Calculated properties

| Crystal | Space group | System | Functional | Remark | Result |
|---|---|---|---|---|---|
| tetragonal Zr₂HgAl | #123 | - | LDA | - | ΔHf -0.44 eV per atom |
| hexagonal VSn | #191 | (101̄0) biaxial strain, ε∥ = +2%, ε⊥ = 0 | PBEsol | - | calculated band gap 0.00 eV |
| Mo2TaNbAs6 | Cm | at 3 GPa | PBEsol | - | D(E) averaged from about 0.2 eV below to about 0.2 eV above EF 0.451 states/eV per atom |
| Ti2TaAl3 | Cmmm | -2.4% uniaxial strain along [100] | PBEsol | - | D(E) averaged from about 0.2 eV below to about 0.2 eV above EF 0.689 states/eV per atom; strain energy 3.001 meV atom⁻¹; uniaxial stress σ (positive in tension) -2.006 GPa |
| Mn2SiSe4 | I-42m | - | PBEsol | without LO-TO splitting | highest phonon wavenumber at q = 0 (without LO–TO splitting) 401 cm⁻¹ |
| tetragonal Sr₂Ir₄CuSb₃ | #115 | - | SG4 | - | calculated band gap 0.00 eV |
| CO2-III | Cmce | - | HSE06+D3 | - | calculated minimum vertical band gap 8.760 eV; directional harmonic mean hole mass ⟨1/mh*⟩⁻¹ 2.992 mₑ |
| tetragonal FeCo₂Al | #123 | lattice fixed to that of FeCo₂Sn | r2SCAN | - | calculated band gap 0.00 eV |